crystal & case & theory & remark & result \\
\hline
amorphous InGaZnO$_4$ with a low mass density of 4.75 g cm⁻³ & O atom (neighbours Ga at 1.84 Å (which has 4 O), In at 2.08 Å (5 O), In at 2.13 Å (5 O)), undefected host, quenched structure no. 4 & r2SCAN & not checked against measurements; a learned potential made the glass & initial-state contribution to the O 1s binding energy shift from the average over O atoms in the defect-free film -0.12 eV \\
In-Ga-Zn oxide (amorphous, 3:1:2 metal atomic ratio) & O atom (bonded to 3 In; 3.55 Å from the defect) at an O vacancy (charge 0; the missing O was bonded to 2 In and 1 Ga; nearest metals In at 1.7 Å, In at 2.3 Å, Ga at 2.4 Å, Ga at 3.1 Å and Zn at 3.5 Å) & r2SCAN & not checked against measurements; a learned potential made the glass; it may ionize in a larger cell; with the core hole its sign may differ & initial-state contribution to the O 1s binding energy shift from the average over O atoms in the defect-free film -0.37 eV; initial-state O 1s core-level binding energy shift relative to the same atom in the defect-free structure 0.10 eV \\
non-crystalline Ga$_2$O$_3$ & O atom (bonded to 3 Ga; 3.43 Å from the defect) at an O vacancy (charge 0; the missing O was bonded to 3 Ga; nearest metals Ga at 1.5 Å, Ga at 1.7 Å, Ga at 2.0 Å, Ga at 2.8 Å and Ga at 3.1 Å) & r2SCAN & not checked against measurements; a learned potential made the glass; with the core hole its sign may differ & initial-state contribution to the O 1s binding energy shift from the average over O atoms in the defect-free film 0.70 eV; initial-state O 1s core-level binding energy shift relative to the same atom in the defect-free structure 0.29 eV \\
amorphous In-Ga-Zn oxide (In:Ga:Zn = 2:2:1) & O atom (bonded to 1 In and 2 Ga; 2.72 Å from the defect) at interstitial H (charge -1; as H on metal; nearest metals Zn at 1.7 Å, Ga at 1.7 Å, Ga at 3.1 Å, Ga at 3.4 Å and Zn at 3.5 Å) & r2SCAN & not checked against measurements; a learned potential made the glass; usually not the lowest form at this charge; without the cell's charged background, about 0.2 eV higher per unit of positive charge; with the core hole its sign may differ & initial-state contribution to the O 1s binding energy shift from the average over O atoms in the defect-free film 0.34 eV; initial-state O 1s core-level binding energy shift relative to the same atom in the defect-free structure -0.12 eV \\
In-Ga-Zn oxide (amorphous, 2:1:2 metal atomic ratio) & O atom (bonded to 3 In and 1 Ga; 2.62 Å from the defect) at interstitial H (charge -1; as H on metal; nearest metals In at 1.9 Å, In at 2.0 Å, Zn at 3.1 Å, Zn at 3.2 Å and In at 3.3 Å) & r2SCAN & not checked against measurements; a learned potential made the glass; the structure isn't a minimum in HSE06; usually not the lowest form at this charge; without the cell's charged background, about 0.2 eV higher per unit of positive charge; with the core hole its sign may differ & initial-state contribution to the O 1s binding energy shift from the average over O atoms in the defect-free film -0.01 eV; initial-state O 1s core-level binding energy shift relative to the same atom in the defect-free structure 0.01 eV \\
amorphous In-Ga-Zn oxide (In:Ga:Zn = 2:1:1) & O atom (bonded to 1 In, 1 Ga and 1 Zn; to 2 In, 1 Ga and 1 Zn without the defect; 1.93 Å from the defect) at an O vacancy holding two H (charge +2; as one H on metal and a hydroxyl; the missing O was bonded to 2 In and 2 Zn; nearest metals Zn at 1.9 Å, In at 2.2 Å, In at 2.2 Å, Zn at 2.6 Å and Zn at 3.5 Å) & r2SCAN & not checked against measurements; a learned potential made the glass; without the cell's charged background, about 0.2 eV higher per unit of positive charge; with the core hole its sign may differ & initial-state contribution to the O 1s binding energy shift from the average over O atoms in the defect-free film 0.50 eV; initial-state O 1s core-level binding energy shift relative to the same atom in the defect-free structure 0.11 eV \\
non-crystalline In-Ga oxide of metal composition In:Ga = 3:1 & O atom (bonded to 2 In and 1 Ga; to 3 In and 1 Ga without the defect; 3.72 Å from the defect) at interstitial H (charge +1; as a hydroxyl; nearest metals In at 2.5 Å, In at 2.7 Å, In at 2.7 Å, In at 2.9 Å and In at 3.2 Å) & r2SCAN & not checked against measurements; a learned potential made the glass; without the cell's charged background, about 0.2 eV higher per unit of positive charge; with the core hole its sign may differ & initial-state contribution to the O 1s binding energy shift from the average over O atoms in the defect-free film 0.09 eV; initial-state O 1s core-level binding energy shift relative to the same atom in the defect-free structure -0.33 eV \\
non-crystalline In-Ga oxide of metal composition In:Ga = 2:1 & O atom (bonded to 2 In and 1 Ga; 2.24 Å from the defect) at interstitial H (charge +1; as a hydroxyl; nearest metals In at 2.6 Å, In at 2.6 Å, In at 2.9 Å, In at 3.2 Å and Ga at 3.4 Å) & r2SCAN & not checked against measurements; a learned potential made the glass; without the cell's charged background, about 0.2 eV higher per unit of positive charge; with the core hole its sign may differ & initial-state contribution to the O 1s binding energy shift from the average over O atoms in the defect-free film -0.19 eV; initial-state O 1s core-level binding energy shift relative to the same atom in the defect-free structure 0.17 eV \\
In-Ga-Zn oxide (amorphous, 4:1:1 metal atomic ratio) & O atom (neighbours In at 2.06 Å (which has 5 O), In at 2.11 Å (5 O), In at 2.12 Å (5 O); 2.57 Å from the defect) at an O vacancy holding one H (charge +1; as H on metal; the missing O was bonded to 2 In and 2 Ga; nearest metals Ga at 1.8 Å, Ga at 2.0 Å, In at 2.3 Å, In at 2.4 Å and Ga at 3.4 Å) & r2SCAN & not checked against measurements; a learned potential made the glass; without the cell's charged background, about 0.2 eV higher per unit of positive charge; with the core hole its sign may differ & initial-state contribution to the O 1s binding energy shift from the average over O atoms in the defect-free film 0.25 eV; initial-state O 1s core-level binding energy shift relative to the same atom in the defect-free structure 0.48 eV \\
In-Ga-Zn oxide (amorphous, 4:2:3 metal atomic ratio) & O atom (bonded to 3 In; 2.87 Å from the defect) at interstitial H (charge -1; as H on metal; nearest metals In at 1.7 Å, In at 2.4 Å, In at 3.1 Å, Zn at 3.3 Å and Zn at 3.6 Å) & r2SCAN & not checked against measurements; a learned potential made the glass; usually not the lowest form at this charge; without the cell's charged background, about 0.2 eV higher per unit of positive charge; with the core hole its sign may differ & initial-state contribution to the O 1s binding energy shift from the average over O atoms in the defect-free film -0.35 eV; initial-state O 1s core-level binding energy shift relative to the same atom in the defect-free structure -0.09 eV \\
non-crystalline In-Ga oxide of metal composition In:Ga = 1:1 & O atom (bonded to 1 In and 2 Ga; 1.89 Å from the defect) at interstitial H (charge +1; as a hydroxyl; nearest metals In at 2.7 Å, In at 2.7 Å, Ga at 2.8 Å, In at 2.8 Å and In at 2.9 Å) & r2SCAN & not checked against measurements; a learned potential made the glass; includes a lasting rearrangement of the glass; without the cell's charged background, about 0.2 eV higher per unit of positive charge; with the core hole its sign may differ & initial-state contribution to the O 1s binding energy shift from the average over O atoms in the defect-free film 0.42 eV; initial-state O 1s core-level binding energy shift relative to the same atom in the defect-free structure 0.37 eV \\
In-Ga-Zn oxide (amorphous, 3:1:1 metal atomic ratio) & O atom (bonded to 1 In, 1 Ga and 1 Zn; 3.91 Å from the defect) at interstitial H (charge -1; as a hydroxyl; nearest metals In at 2.5 Å, Zn at 2.7 Å, In at 2.7 Å, In at 2.8 Å and In at 3.1 Å) & r2SCAN & not checked against measurements; a learned potential made the glass; it may ionize in a larger cell; metals trap two of the electrons, and in HSE06 such forms are almost never as stable as charge +1; includes a lasting rearrangement of the glass; without the cell's charged background, about 0.2 eV higher per unit of positive charge; with the core hole its sign may differ & initial-state contribution to the O 1s binding energy shift from the average over O atoms in the defect-free film -0.87 eV; initial-state O 1s core-level binding energy shift relative to the same atom in the defect-free structure -0.08 eV \\